First-principles data

## Cs2CdNiF6 (Fm-3m)
B1WC results
remark: not the ground state
net spin moment: 0.2 μB/atom